DFT results

r²SCAN+D3(BJ) predicts that a neutral V$_\text{Sb}$ center (next to 5 S and 1 Se) in Sb$_{4}$S$_{3}$Se$_{3}$ [P2$_{1}$/m] (40-atom host supercell) has an avg. 1NN radial relaxation around the defect (+ outward, − inward) of 0.087 Å and a largest displacement of a host atom of 0.671 Å.
HISS gives the (100) surface of TiPt$_{5}$ [Cmmm] (9.7-Å-thick slab) a D(E) averaged from about 0.2 eV below to about 0.2 eV above E$_{F}$ of 0.513 states/eV per atom.
HSE06 hybrid DFT gives the (10$\bar{1}$0) surface of kotulskite (palladium monotelluride) (3.6-Å-thick slab) a work function of 4.9 eV.
HSE06 hybrid DFT predicts that a Zr$_\text{Cd}$ center in chalcopyrite cadmium germanium phosphide [I$\bar{4}$2d] (site fraction 1/16) has a cell parameter a of 5.766 Å, a c-axis lattice parameter of 10.85 Å, a mean dopant-site bond length (CN = 4) of 2.557 Å and a relative change in mean atomic volume of 0.263 %.
vdW-DF-cx gives a neutral La$_\text{Mg}$ center in BaMg$_{2}$LaCo [P4/mmm] (30-atom supercell, referenced to the pure elements) (remark: doubtful: it includes the strain energy of another functional's geometry) a formation energy E$_{f}$ of 0.3 eV.
DFT-LDA gives the (100) surface of YCoGe2 [Cmcm] (10.2 Å film) a D(E) averaged from about 0.2 eV below to about 0.2 eV above E$_{F}$ of 0.801 states/eV per atom.
r2SCAN meta-GGA gives a vanadium-for-Nb substitution (site 2 of 2) in Nb$_{3}$SnS$_{6}$ [P6$_{3}$22] (site fraction 1/12) a cell parameter a of 5.812 Å, a c-axis lattice parameter of 14.45 Å, a mean dopant-site bond length (CN = 6) of 2.403 Å and a relative change in mean atomic volume of -0.742 %.
HSE06 hybrid DFT gives LaBiO$_{2}$Se [P2$_{1}$/m] a shortest nearest-neighbor distance of 2.259 Å.